Calculated properties

r2SCAN meta-GGA predicts that Mn1 Sb1 Zn1 (space group P2$_{1}$/m) has an EFG tensor eigenvalue V$_{zz}$ for Mn of 1.33 ×10²¹ V/m², a (V$_{xx}$ − V$_{yy}$)/V$_{zz}$ at the Mn site of 0.53, a modulus of the manganese nuclear quadrupole coupling e²Qq/h of 10.6 MHz, a maximum manganese nuclear quadrupole resonance (NQR) frequency of 3.03 MHz, an EFG tensor eigenvalue V$_{zz}$ for Zn of -2.50 ×10²¹ V/m² and a (V$_{xx}$ − V$_{yy}$)/V$_{zz}$ at the Zn site of 0.51. r2SCAN meta-GGA gives P3 Sc8 Se1 Te4 (space group R$\bar{3}$m) an EFG tensor eigenvalue V$_{zz}$ for P of 0.16 ×10²¹ V/m², a (V$_{xx}$ − V$_{yy}$)/V$_{zz}$ at the P site of 0.69, an EFG tensor eigenvalue V$_{zz}$ for Se of -1.72 ×10²¹ V/m² and a (V$_{xx}$ − V$_{yy}$)/V$_{zz}$ at the Se site of 0.00. r2SCAN meta-GGA gives Br1 F6 Ge1 Tl1 (space group P1) an EFG tensor eigenvalue V$_{zz}$ for Tl of -15.3 ×10²¹ V/m², a (V$_{xx}$ − V$_{yy}$)/V$_{zz}$ at the Tl site of 0.99, an EFG tensor eigenvalue V$_{zz}$ for Ge of -4.84 ×10²¹ V/m², a (V$_{xx}$ − V$_{yy}$)/V$_{zz}$ at the Ge site of 0.55, a modulus of the germanium nuclear quadrupole coupling e²Qq/h of 22.9 MHz and a maximum germanium nuclear quadrupole resonance (NQR) frequency of 3.73 MHz. r2SCAN+U predicts that Mn7 O12 (space group Im$\bar{3}$) has an EFG tensor eigenvalue V$_{zz}$ for O of -9.87 ×10²¹ V/m², a (V$_{xx}$ − V$_{yy}$)/V$_{zz}$ at the O site of 0.61, a modulus of the oxygen nuclear quadrupole coupling e²Qq/h of 6.11 MHz and a maximum oxygen nuclear quadrupole resonance (NQR) frequency of 1.73 MHz. r2SCAN meta-GGA predicts that As2 Ca1 Ni2 Zr1 (space group P6$_{3}$/mmc) has an EFG tensor eigenvalue V$_{zz}$ for As of 0.00 ×10²¹ V/m². r2SCAN meta-GGA predicts that C1 Hf1 Ti2 (space group Cmmm) has an EFG tensor eigenvalue V$_{zz}$ for Hf of -26.0 ×10²¹ V/m², a (V$_{xx}$ − V$_{yy}$)/V$_{zz}$ at the Hf site of 0.27, a modulus of the hafnium nuclear quadrupole coupling e²Qq/h of 2117 MHz, a maximum hafnium nuclear quadrupole resonance (NQR) frequency of 450 MHz, an EFG tensor eigenvalue V$_{zz}$ for Ti of 6.93 ×10²¹ V/m² and a (V$_{xx}$ − V$_{yy}$)/V$_{zz}$ at the Ti site of 0.29. r2SCAN meta-GGA gives Ag2 Ca2 F7 Rb1 (space group C2/m) an EFG tensor eigenvalue V$_{zz}$ for Ca of -1.64 ×10²¹ V/m², a (V$_{xx}$ − V$_{yy}$)/V$_{zz}$ at the Ca site of 0.99, a modulus of the calcium nuclear quadrupole coupling e²Qq/h of 1.62 MHz and a maximum calcium nuclear quadrupole resonance (NQR) frequency of 0.310 MHz. r2SCAN meta-GGA gives Ru1 Sc2 Y1 (space group Cmcm) an EFG tensor eigenvalue V$_{zz}$ for Y of 5.87 ×10²¹ V/m², a (V$_{xx}$ − V$_{yy}$)/V$_{zz}$ at the Y site of 0.18, an EFG tensor eigenvalue V$_{zz}$ for Sc of -1.06 ×10²¹ V/m², a (V$_{xx}$ − V$_{yy}$)/V$_{zz}$ at the Sc site of 0.87, a modulus of the scandium nuclear quadrupole coupling e²Qq/h of 5.64 MHz and a maximum scandium nuclear quadrupole resonance (NQR) frequency of 1.11 MHz. r2SCAN meta-GGA gives Cr4 V5 Zn1 (space group P4/mmm) an EFG tensor eigenvalue V$_{zz}$ for Zn of -1.82 ×10²¹ V/m², a (V$_{xx}$ − V$_{yy}$)/V$_{zz}$ at the Zn site of 0.00, a modulus of the zinc nuclear quadrupole coupling e²Qq/h of 5.37 MHz and a maximum zinc nuclear quadrupole resonance (NQR) frequency of 1.61 MHz. r2SCAN meta-GGA predicts that Ca1 Fe4 Sn6 (space group I$\bar{4}$2m) has an EFG tensor eigenvalue V$_{zz}$ for Ca of 1.67 ×10²¹ V/m², a (V$_{xx}$ − V$_{yy}$)/V$_{zz}$ at the Ca site of 0.19, a modulus of the calcium nuclear quadrupole coupling e²Qq/h of 1.65 MHz, a maximum calcium nuclear quadrupole resonance (NQR) frequency of 0.352 MHz, an EFG tensor eigenvalue V$_{zz}$ for Fe of -3.89 ×10²¹ V/m² and a (V$_{xx}$ − V$_{yy}$)/V$_{zz}$ at the Fe site of 0.47. r2SCAN meta-GGA gives F6 Na1 Rb1 Te1 (space group P312) an EFG tensor eigenvalue V$_{zz}$ for Rb of -1.46 ×10²¹ V/m², a (V$_{xx}$ − V$_{yy}$)/V$_{zz}$ at the Rb site of 0.00, a modulus of the rubidium nuclear quadrupole coupling e²Qq/h of 4.70 MHz, a maximum rubidium nuclear quadrupole resonance (NQR) frequency of 2.35 MHz, an EFG tensor eigenvalue V$_{zz}$ for Na of 0.48 ×10²¹ V/m² and a (V$_{xx}$ − V$_{yy}$)/V$_{zz}$ at the Na site of 0.00. r2SCAN meta-GGA predicts that Ba3 Bi2 Ca1 O9 (space group Immm) has an EFG tensor eigenvalue V$_{zz}$ for Ca of 0.71 ×10²¹ V/m², a (V$_{xx}$ − V$_{yy}$)/V$_{zz}$ at the Ca site of 0.70, a modulus of the calcium nuclear quadrupole coupling e²Qq/h of 0.701 MHz and a maximum calcium nuclear quadrupole resonance (NQR) frequency of 0.142 MHz. r2SCAN meta-GGA predicts that Hf2 N2 Ti1 (space group Pnma) has an EFG tensor eigenvalue V$_{zz}$ for Ti of -5.02 ×10²¹ V/m², a (V$_{xx}$ − V$_{yy}$)/V$_{zz}$ at the Ti site of 0.41, a modulus of the titanium nuclear quadrupole coupling e²Qq/h of 30.0 MHz and a maximum titanium nuclear quadrupole resonance (NQR) frequency of 6.31 MHz. r2SCAN+U+rVV10 predicts that Br6 Cu1 Rb1 Tl1 (space group P1) has an EFG tensor eigenvalue V$_{zz}$ for Cu of 13.5 ×10²¹ V/m², a (V$_{xx}$ − V$_{yy}$)/V$_{zz}$ at the Cu site of 0.62, a modulus of the copper nuclear quadrupole coupling e²Qq/h of 71.7 MHz and a maximum copper nuclear quadrupole resonance (NQR) frequency of 38.0 MHz. r2SCAN meta-GGA predicts that CaPtH6 (space group R-3m) has an EFG tensor eigenvalue V$_{zz}$ for Ca of 0.73 ×10²¹ V/m², a (V$_{xx}$ − V$_{yy}$)/V$_{zz}$ at the Ca site of 0.00, a modulus of the calcium nuclear quadrupole coupling e²Qq/h of 0.716 MHz, a maximum calcium nuclear quadrupole resonance (NQR) frequency of 0.153 MHz, an EFG tensor eigenvalue V$_{zz}$ for H of 1.31 ×10²¹ V/m² and a (V$_{xx}$ − V$_{yy}$)/V$_{zz}$ at the H site of 0.17. r2SCAN meta-GGA predicts that SrZrPt (space group P4/nmm) has an EFG tensor eigenvalue V$_{zz}$ for Sr of -3.10 ×10²¹ V/m², a (V$_{xx}$ − V$_{yy}$)/V$_{zz}$ at the Sr site of 0.00, a modulus of the strontium nuclear quadrupole coupling e²Qq/h of 22.8 MHz, a maximum strontium nuclear quadrupole resonance (NQR) frequency of 3.81 MHz, an EFG tensor eigenvalue V$_{zz}$ for Zr of 6.68 ×10²¹ V/m² and a (V$_{xx}$ − V$_{yy}$)/V$_{zz}$ at the Zr site of 0.00.